First-principles data

formula & symmetry & system & method & remark & result \\
\hline
CoFe & - & thin film exposing the (110) face, ≈8 Å thick, Fe → Pt substitution at the outermost Fe sites & r2SCAN & - & average DOS within approximately ±0.2 eV of the Fermi level 0.703 states/eV per atom; electron spin polarization in an energy window around E$_{F}$ -64.76 %; maximum site-projected spin moment 3.046 μ_B \\
half-Heusler YAuPb & - & (110) surface, t$_{film}$ = 14.3 Å & WC & - & average DOS within approximately ±0.2 eV of the Fermi level 0.387 states/eV per atom \\
rock salt hafnium nitride & Fm-3m, No. 225 & (001) surface, t$_{film}$ = 15.9 Å & PBEsol & - & average DOS within approximately ±0.2 eV of the Fermi level 0.324 states/eV per atom \\
VMoH & Cm & (010) surface, 6.3 Å film & AM05 & - & average DOS within approximately ±0.2 eV of the Fermi level 0.689 states/eV per atom \\
Zr & Fm-3m & (111) surface, 7.7 Å film & PBE & - & average DOS within approximately ±0.2 eV of the Fermi level 1.789 states/eV per atom \\
orthorhombic HfTiN & Cmmm, No. 65 & (100) surface, t$_{film}$ = 10.4 Å & r2SCAN & - & average DOS within approximately ±0.2 eV of the Fermi level 0.544 states/eV per atom \\
tetragonal TiRuNiAl & P4mm, No. 99 & - & PBEsol & - & average DOS within approximately ±0.2 eV of the Fermi level 0.382 states/eV per atom; Fermi-surface average of v$_{F}$ 3.798 10⁵ m/s \\
monoclinic CrAlB$_{3}$ & Cm, No. 8 & (010) surface, t$_{film}$ = 4.4 Å & PBE & doubtful & average DOS within approximately ±0.2 eV of the Fermi level 0.532 states/eV per atom \\
D022 titanium trialuminide & - & (100) surface, t$_{film}$ = 5.8 Å & LDA & - & average DOS within approximately ±0.2 eV of the Fermi level 0.892 states/eV per atom \\
orthorhombic TiSi (titanium monosilicide) & Cmmm, No. 65 & (100) surface, t$_{film}$ = 9.1 Å & LDA & - & average DOS within approximately ±0.2 eV of the Fermi level 0.851 states/eV per atom \\
trigonal PtCuGaAs & P3m1, No. 156 & (11-20) surface, t$_{film}$ = 3.8 Å & PBEsol & - & average DOS within approximately ±0.2 eV of the Fermi level 0.540 states/eV per atom \\
beta-tin-type InSb & I-4m2 & (100) surface, 11.6 Å film & PBE & - & average DOS within approximately ±0.2 eV of the Fermi level 0.434 states/eV per atom \\
monoclinic WMoGe$_{2}$Si$_{2}$ & Cm, No. 8 & (010) surface, t$_{film}$ = 8.2 Å & PBE & - & average DOS within approximately ±0.2 eV of the Fermi level 0.623 states/eV per atom \\
L12 TiPd$_{3}$ & - & (111) surface, t$_{film}$ = 8.9 Å & PBE & - & average DOS within approximately ±0.2 eV of the Fermi level 0.453 states/eV per atom \\
ordered W$_{0.5}$Mo$_{0.5}$ & - & thin film exposing the (010) face, slab thickness ca. 9 Å, Miller indices {110} in the underlying cubic lattice, Ru substitution at the outermost Mo positions & PBEsol & - & average DOS within approximately ±0.2 eV of the Fermi level 1.150 states/eV per atom \\
hexagonal close-packed lutetium & - & (0001) surface, t$_{film}$ = 13.4 Å & PBEsol & - & average DOS within approximately ±0.2 eV of the Fermi level 2.214 states/eV per atom \\
monoclinic ordered CoSi$_{0.25}$Ge$_{0.75}$ & Cm, No. 8 & (010) surface, t$_{film}$ = 5.5 Å & PBE & - & average DOS within approximately ±0.2 eV of the Fermi level 0.921 states/eV per atom \\
TiPdSi2 & Pmc21 & - & PBE & - & average DOS within approximately ±0.2 eV of the Fermi level 0.426 states/eV per atom \\
rhombohedral AgAl & R-3m, No. 166 & (10-10) surface, t$_{film}$ = 6.7 Å & PBEsol & - & average DOS within approximately ±0.2 eV of the Fermi level 0.316 states/eV per atom \\
L11 NiCu & R-3m, No. 166 & - & revPBE & doubtful & average DOS within approximately ±0.2 eV of the Fermi level 0.828 states/eV per atom \\
trigonal SnSTe & P3m1, No. 156 & 2D form, layer count 5 & rev-vdW-DF2 & - & average DOS within approximately ±0.2 eV of the Fermi level 0.383 states/eV per atom \\
Mn3Sn & P63/mmc & - & PBEsol & doubtful & average DOS within approximately ±0.2 eV of the Fermi level 0.923 states/eV per atom; electron spin polarization in an energy window around E$_{F}$ 1.13 % \\
rammelsbergite (nickel diarsenide) & Pnnm, No. 58 & (100) surface, t$_{film}$ = 4.7 Å & PBEsol & - & average DOS within approximately ±0.2 eV of the Fermi level 0.636 states/eV per atom \\
monoclinic Au$_{3}$Ag & C2/m, No. 12 & (010) surface, t$_{film}$ = 5.7 Å & PBEsol & - & average DOS within approximately ±0.2 eV of the Fermi level 0.363 states/eV per atom \\
BaSrCa8 & P4/m & - & LDA & - & average DOS within approximately ±0.2 eV of the Fermi level 1.199 states/eV per atom \\
CoCu3Sn4 & P-3m1 & (10-10) surface, 7.0 Å film & PBEsol & - & average DOS within approximately ±0.2 eV of the Fermi level 0.704 states/eV per atom \\
CSi3 & R3m & (11-20) surface, 6.8 Å film & PBE & - & average DOS within approximately ±0.2 eV of the Fermi level 0.263 states/eV per atom \\
Y2C electride & R-3m & (11-20) surface, 10.7 Å film & LDA & - & average DOS within approximately ±0.2 eV of the Fermi level 0.896 states/eV per atom \\
orthorhombic PdNiGe$_{2}$ & Pmc2$_{1}$, No. 26 & - & PBEsol & - & average DOS within approximately ±0.2 eV of the Fermi level 0.260 states/eV per atom \\
orthorhombic TaNbAsP & Imm2, No. 44 & - & PBEsol & - & average DOS within approximately ±0.2 eV of the Fermi level 0.163 states/eV per atom; Fermi-surface average of v$_{F}$ 3.500 10⁵ m/s \\
monoclinic ordered TiGe$_{0.5}$Si$_{1.5}$ & C2, No. 5 & (100) surface, t$_{film}$ = 8.4 Å & PBE & - & average DOS within approximately ±0.2 eV of the Fermi level 0.474 states/eV per atom \\
PdSn4 & Ccce & (001) surface, 9.6 Å film & PBEsol & - & average DOS within approximately ±0.2 eV of the Fermi level 0.505 states/eV per atom \\